r²SCAN+U gives CsCoRuF6 (P-1) an enthalpy of formation of -2.36 eV per atom.
r²SCAN+U gives MnAl2Sb2(PO4)6 (R-3) a bulk modulus of 90 GPa.